{"compound": "SnGe3C2", "space_group": "P3m1", "system": "+1.6% biaxial strain in the (0001) plane, other dimensions held", "method": "DFT (r2SCAN)", "remark": "without LO-TO splitting", "highest zone-center phonon [cm⁻¹]": 647}
{"compound": "Ag₂CuSbTe₄", "space_group": "#121", "method": "hybrid DFT (HSE06)", "remark": "without LO-TO splitting", "highest zone-center phonon [cm⁻¹]": 185}
{"compound": "Sc₃Sn", "space_group": "#194", "system": "on the lattice of Ti3Sn", "method": "hybrid DFT (HSE06)", "remark": "without LO-TO splitting", "highest zone-center phonon [cm⁻¹]": 343}
{"compound": "ScAlO3", "space_group": "R32", "method": "PET-OMAD-S (machine-learned potential)", "remark": "without LO-TO splitting", "highest zone-center phonon [cm⁻¹]": 667}
{"compound": "Fe₅Al₄Si", "space_group": "#123", "system": "-3% biaxial strain in the (110) plane", "method": "PET-OMat-S (machine-learned potential)", "remark": "without LO-TO splitting", "highest zone-center phonon [cm⁻¹]": 410}
{"compound": "AgZn₃InS₅", "space_group": "#1", "system": "at 2 GPa", "method": "DFT-PBEsol", "remark": "without LO-TO splitting", "highest zone-center phonon [cm⁻¹]": 356}
{"compound": "YScCu₂Ga₂", "space_group": "#164", "method": "HSEsol", "remark": "without LO-TO splitting", "highest zone-center phonon [cm⁻¹]": 247}
{"compound": "InGa₃P₃As", "space_group": "#156", "method": "DFT (r2SCAN)", "remark": "without LO-TO splitting", "highest zone-center phonon [cm⁻¹]": 379}